Computed values

We ran rev-vdW-DF2 on NH2 adsorbed on Ir(100) (1.19 nm² cell) and found that its work function (6.7 per nm²) is 2.93 eV, its mean Bader charge per adsorbate (6.7 per nm²) is -0.28 e, its work function (7.6 per nm²) is 2.69 eV, its mean Bader charge per adsorbate (7.6 per nm²) is -0.30 e, its work function (8.4 per nm²) is 3.03 eV and its mean Bader charge per adsorbate (8.4 per nm²) is -0.30 e.